Calculated properties

Compound, System, Functional, Remark, Result
a shorted capacitor of wurtzite Ga0.67Sc0.33N (0001) between Ti-ended TiB2(0001) electrodes, "8 cation planes thick, ordered alloy with zigzag chains of the rarer cation, AlB2-type TiB2 strained to fit the film, single domain, planes counted from the interface that the polarization points away from", r²SCAN+rVV10, not checked against measurements; the electrode is strained by up to 5.3%; an interface reacted, layer-averaged cation Bader charge (cation layer 1) 1.13 e; layer-averaged cation Bader charge (cation layer 2) 1.66 e; layer-averaged cation Bader charge (cation layer 3) 1.70 e; layer-averaged cation Bader charge (cation layer 4) 1.70 e; layer-averaged cation Bader charge (cation layer 5) 1.70 e; layer-averaged cation Bader charge (cation layer 6) 1.69 e
zero-bias MIM junction of FE HfO2(001) (Pca2_1) with Mo(110) on both sides, "8 cation planes thick, bcc Mo strained to fit the film, abrupt single-domain model, polarization counted from cubic fluorite, with 1/2 O removed and 1/2 N added for each outermost cation at its top interface, polarized toward the top interface, planes counted from the interface that the polarization points away from", r²SCAN+rVV10, not checked against measurements, layer-averaged cation Bader charge (cation layer 1) 2.44 e; layer-averaged cation Bader charge (cation layer 2) 2.66 e; layer-averaged cation Bader charge (cation layer 3) 2.66 e; layer-averaged cation Bader charge (cation layer 4) 2.66 e; layer-averaged cation Bader charge (cation layer 5) 2.66 e; layer-averaged cation Bader charge (cation layer 6) 2.66 e
(001)-oriented m-Hf0.5Zr0.5O2 (P21/c) between two rhodium (110) electrodes shorted to each other, "8 cation planes thick, ordered alloy, clamped to the polar phase's lattice, twofold axis a along the polar phase's long axis, fcc Rh strained to fit the film, abrupt single-domain model, planes counted from an interface, mean of both sides", r²SCAN+rVV10, not checked against measurements, layer-averaged cation Bader charge (cation layer 1) 2.51 e; layer-averaged cation Bader charge (cation layer 2) 2.66 e; layer-averaged cation Bader charge (cation layer 3) 2.66 e; layer-averaged cation Bader charge (cation layer 4) 2.66 e
zero-bias junction of w-Ga0.67Sc0.33N(0001) with Ru-terminated RuAl(001) on both sides, "8 cation planes thick, ordered alloy with zigzag chains of the rarer cation, CsCl-type RuAl strained to fit the film, single domain, planes counted from the interface that the polarization points away from", r²SCAN+rVV10, not checked against measurements; an interface reacted, layer-averaged cation Bader charge (cation layer 1) 1.66 e; layer-averaged cation Bader charge (cation layer 2) 1.70 e; layer-averaged cation Bader charge (cation layer 3) 1.70 e; layer-averaged cation Bader charge (cation layer 4) 1.70 e; layer-averaged cation Bader charge (cation layer 5) 1.70 e; layer-averaged cation Bader charge (cation layer 6) 1.69 e
short-circuited Ru/wz-Al0.67Sc0.33N/Ru heterostructure with all layers (0001)-oriented, "8 cation planes thick, ordered alloy with zigzag chains of the rarer cation, hcp Ru strained to fit the film, abrupt single-domain model, with 2/3 N added for each outermost cation at its top interface, polarized toward the top interface, planes counted from the interface that the polarization points away from", r²SCAN+rVV10, not checked against measurements, layer-averaged cation Bader charge (cation layer 1) 2.20 e; layer-averaged cation Bader charge (cation layer 2) 2.23 e; layer-averaged cation Bader charge (cation layer 3) 2.23 e; layer-averaged cation Bader charge (cation layer 4) 2.23 e; layer-averaged cation Bader charge (cation layer 5) 2.23 e; layer-averaged cation Bader charge (cation layer 6) 2.22 e
a shorted capacitor of polar (Pca21) ZrO2 (111) between Ru(0001) electrodes, "6 cation planes thick, hcp Ru strained to fit the film, abrupt single-domain model, polarization counted from cubic fluorite, with 1/2 O added and 1/2 H added for each outermost cation at its top interface, polarized toward the top interface, planes counted from the interface that the polarization points away from", r²SCAN+rVV10, not checked against measurements, layer-averaged cation Bader charge (cation layer 1) 2.58 e; layer-averaged cation Bader charge (cation layer 2) 2.68 e; layer-averaged cation Bader charge (cation layer 3) 2.68 e; layer-averaged cation Bader charge (cation layer 4) 2.68 e; layer-averaged cation Bader charge (cation layer 5) 2.68 e; layer-averaged cation Bader charge (cation layer 6) 2.63 e
short-circuited TiN(001)/KNbO3(001)/TiN(001) heterostructure with KNbO3 in the tetragonal P4mm phase, "16 cation planes thick, ending in NbO2 below and KO above, rock-salt TiN strained to fit the film, started as one domain, polarized toward the top interface, polarity named as it started, planes counted from the interface that the polarization points away from", r²SCAN+rVV10, "not checked against measurements; the electrode is strained by up to 6.0%; the film split into two opposed domains, so its polarization and field are only means", layer-averaged cation Bader charge (cation layer 1) 2.64 e; layer-averaged cation Bader charge (cation layer 2) 0.83 e; layer-averaged cation Bader charge (cation layer 3) 2.82 e; layer-averaged cation Bader charge (cation layer 4) 0.83 e; layer-averaged cation Bader charge (cation layer 5) 2.82 e; layer-averaged cation Bader charge (cation layer 6) 0.83 e
zero-bias MIM junction of FE ZrO2(001) (Pca2_1) with Mo(110) on both sides, "8 cation planes thick, bcc Mo strained to fit the film, abrupt single-domain model, polarization counted from cubic fluorite, with 1/2 N added for each outermost cation at its top interface, polarized away from the top interface, planes counted from the interface that the polarization points away from", r²SCAN+rVV10, not checked against measurements, layer-averaged cation Bader charge (cation layer 1) 2.56 e; layer-averaged cation Bader charge (cation layer 2) 2.68 e; layer-averaged cation Bader charge (cation layer 3) 2.68 e; layer-averaged cation Bader charge (cation layer 4) 2.68 e; layer-averaged cation Bader charge (cation layer 5) 2.68 e; layer-averaged cation Bader charge (cation layer 6) 2.68 e